First-principles data

formula & space group & method & result \\
\hline
C2H5N2Cl & Cmc21 & r2SCAN+rVV10 shifted to the HSE06 gap & static refractive index n(0) 1.64; electronic dielectric constant 2.68; RI at 589 nm 1.66; long-wavelength Δn 0.209; Δn at 589 nm 0.221; Abbe no. 50 \\
Al$_2$Pd$_3$Hf & No. 164 & r2SCAN & DOS at E$_F$ with SOC 0.40 per eV per atom \\